When an O vacancy near the polar 4H-SiC/SiO2 interfaces (model 3) (1.1 Å into the amorphous SiO2 from interface 1, the Si face, (0001), of 4H-SiC against SiO2, at a site bonded to 2 Si) is calculated with HISS (remark: one site in one model; the same calculation in HSE06 missed its lab check), the U_eff (q = +1) is -0.07 eV and the U_eff (q = 0) is 2.97 eV. We ran HSE06 on N_O near the a-HfO2/a-In3GaZn2O8 interface (6.4 Å into the amorphous In3GaZn2O8 from interface 1, at a site bonded to 1 Ga + 2 In + 1 Zn) (remark: one site in one model; includes a wider rearrangement of the stack; not converged with the cell's size; its depth differs with its charge; this method missed its lab check) and found that its U_eff (q = +4) is 0.47 eV and its U_eff (q = +3) is -0.40 eV.